Calculated properties

* Ra3Ir2H12 (P-3m1): r2SCAN shifted to the HSE06 gap refractive index at long wavelengths 1.98, electronic permittivity 3.92, refractive index at 589 nm 2.03, birefringence at long wavelengths 0.014, birefringence at 589 nm 0.015, Abbe number 28
* Na2BiNpSe4 (P2/m): r2SCAN+rVV10 shifted to the HSE06 gap refractive index at long wavelengths 2.70, electronic permittivity 7.27, refractive index at 589 nm 3.07, birefringence at long wavelengths 0.281, birefringence at 589 nm 0.683, onset of direct absorption at 1 per μm 2.15 eV
* C10H12N2 (P21/c): r2SCAN+rVV10 shifted to the HSE06 gap refractive index at long wavelengths 1.75, electronic permittivity 3.08, refractive index at 589 nm 1.79, birefringence at long wavelengths 0.179, birefringence at 589 nm 0.199, Abbe number 31
* FrPN2 (C2/c): r2SCAN shifted to the HSE06 gap refractive index at long wavelengths 1.83, electronic permittivity 3.36, refractive index at 589 nm 1.86, birefringence at long wavelengths 0.089, birefringence at 589 nm 0.091, Abbe number 45
* Bi3InS6 (R3m): r2SCAN+rVV10 shifted to the HSE06 gap refractive index at long wavelengths 3.34, electronic permittivity 11.2, refractive index at 589 nm 4.07, birefringence at long wavelengths 0.141, birefringence at 589 nm 0.220, onset of direct absorption at 1 per μm 1.93 eV
* RbAsSe2 (C2/c): r2SCAN+rVV10 shifted to the HSE06 gap refractive index at long wavelengths 2.36, electronic permittivity 5.57, refractive index at 589 nm 2.63, birefringence at long wavelengths 0.102, birefringence at 589 nm 0.178, onset of direct absorption at 1 per μm 2.53 eV
* K3Dy3PaS8 (R-3m): r2SCAN+rVV10 shifted to the HSE06 gap refractive index at long wavelengths 2.11, electronic permittivity 4.44, refractive index at 589 nm 2.23, birefringence at long wavelengths 0.145, birefringence at 589 nm 0.246, onset of direct absorption at 1 per μm 2.01 eV
* NaLiBeF4 (Pnma): r2SCAN shifted to the HSE06 gap refractive index at long wavelengths 1.33, electronic permittivity 1.76, refractive index at 589 nm 1.33, birefringence at long wavelengths 0.002, birefringence at 589 nm 0.002, Abbe number 130
* BaCaMgSbAs (Cmc21): r2SCAN+rVV10 shifted to the HSE06 gap refractive index at long wavelengths 2.92, electronic permittivity 8.53, refractive index at 589 nm 3.68, birefringence at long wavelengths 0.102, birefringence at 589 nm 0.372, onset of direct absorption at 1 per μm 1.85 eV
* TlUSbO6 (Imma): r2SCAN shifted to the HSE06 gap refractive index at long wavelengths 2.01, electronic permittivity 4.05, refractive index at 589 nm 2.07, birefringence at long wavelengths 0.026, birefringence at 589 nm 0.038, Abbe number 22
* Sr7ZrN6 (Pbcn): r2SCAN shifted to the HSE06 gap refractive index at long wavelengths 2.38, electronic permittivity 5.67, refractive index at 589 nm 2.62, birefringence at long wavelengths 0.028, birefringence at 589 nm 0.025, onset of direct absorption at 1 per μm 2.29 eV
* ZnAs2F8 (C2/c): r2SCAN+rVV10 shifted to the HSE06 gap refractive index at long wavelengths 1.59, electronic permittivity 2.54, refractive index at 589 nm 1.61, birefringence at long wavelengths 0.074, birefringence at 589 nm 0.081, Abbe number 46
* K2NaNpBr6 (P21/c): r2SCAN+rVV10 shifted to the HSE06 gap refractive index at long wavelengths 1.71, electronic permittivity 2.91, refractive index at 589 nm 1.73, birefringence at long wavelengths 0.019, birefringence at 589 nm 0.022, Abbe number 38
* Tl2Au2UTe4 (C2/m): r2SCAN+rVV10 shifted to the HSE06 gap refractive index at long wavelengths 3.49, electronic permittivity 12.2, refractive index at 589 nm 4.10, birefringence at long wavelengths 0.261, birefringence at 589 nm 0.685, onset of direct absorption at 1 per μm 1.26 eV
* BaCd2Sb2 (P-3m1): r2SCAN+rVV10 shifted to the HSE06 gap refractive index at long wavelengths 3.61, electronic permittivity 13.0, refractive index at 589 nm 4.78, birefringence at long wavelengths 0.258, birefringence at 589 nm 0.445, onset of direct absorption at 1 per μm 0.69 eV
* C13H8Br2O (Ccc2): r2SCAN+rVV10 shifted to the HSE06 gap refractive index at long wavelengths 1.88, electronic permittivity 3.53, refractive index at 589 nm 1.95, birefringence at long wavelengths 0.482, birefringence at 589 nm 0.577, Abbe number 15
* SrPu4O12 (C2/m): r2SCAN shifted to the HSE06 gap refractive index at long wavelengths 2.26, electronic permittivity 5.11, refractive index at 589 nm 2.81, birefringence at long wavelengths 0.295, birefringence at 589 nm 0.892, onset of direct absorption at 1 per μm 2.05 eV
* LiPuO2(PO4) (P-1): r2SCAN shifted to the HSE06 gap refractive index at long wavelengths 1.83, electronic permittivity 3.35, refractive index at 589 nm 1.88, birefringence at long wavelengths 0.076, birefringence at 589 nm 0.064, Abbe number 19
* Gd2MgO2Se2 (P42/nmc): r2SCAN shifted to the HSE06 gap refractive index at long wavelengths 2.29, electronic permittivity 5.26, refractive index at 589 nm 2.39, birefringence at long wavelengths 0.087, birefringence at 589 nm 0.106, Abbe number 18
* CsZnBr3 (C2/m): r2SCAN+rVV10 shifted to the HSE06 gap refractive index at long wavelengths 1.77, electronic permittivity 3.15, refractive index at 589 nm 1.81, birefringence at long wavelengths 0.039, birefringence at 589 nm 0.043, Abbe number 34
* CdBeTe2 (Cm): r2SCAN+rVV10 shifted to the HSE06 gap refractive index at long wavelengths 2.68, electronic permittivity 7.19, refractive index at 589 nm 2.92, birefringence at long wavelengths 0.087, birefringence at 589 nm 0.103, onset of direct absorption at 1 per μm 2.70 eV
* Ca3PCl3 (Pm-3m): r2SCAN+rVV10 shifted to the HSE06 gap refractive index at long wavelengths 2.02, electronic permittivity 4.09, refractive index at 589 nm 2.15, Abbe number 7.6, onset of direct absorption at 1 per μm 2.75 eV, calculated onset above band gap 0.00 eV
* Rb3HgCl5 (I4/mcm): r2SCAN+rVV10 shifted to the HSE06 gap refractive index at long wavelengths 1.69, electronic permittivity 2.86, refractive index at 589 nm 1.72, birefringence at long wavelengths 0.019, birefringence at 589 nm 0.021, Abbe number 31
* Li3Sc2PuTe6 (C2/m): r2SCAN+rVV10 shifted to the HSE06 gap refractive index at long wavelengths 2.94, electronic permittivity 8.64, refractive index at 589 nm 3.68, birefringence at long wavelengths 0.262, birefringence at 589 nm 0.807, onset of direct absorption at 1 per μm 1.60 eV